r2SCAN meta-GGA gives a neutral Al vacancy in tau-boride Co20Al3B6 (Wyckoff position 4a at (0, 0, 0), Al-rich limit) a defect formation energy of 1.73 eV.